## Zn₅Ga₄Al₂ [C2/m]
r2SCAN results
⟨q_Bader⟩(Zn): -0.13 e
⟨q_Bader⟩(Ga): -0.18 e
⟨q_Bader⟩(Al): 0.68 e

## C₁₇H₂₀O₂ [P1̄]
r2SCAN+rVV10 results
calculated lowest direct bandgap: 3.07 eV

## Y₄BiS₂ [Cmcm]
r2SCAN+rVV10 results
⟨q_Bader⟩(Y): 1.45 e
⟨q_Bader⟩(Bi): -1.95 e
⟨q_Bader⟩(S): -1.85 e

## YSb₃Se₆ [P2₁/m], Sb-121 Mossbauer data
r2SCAN+rVV10 results
site-averaged isomer shift δIS (rel. to InSb): -5.87 mm/s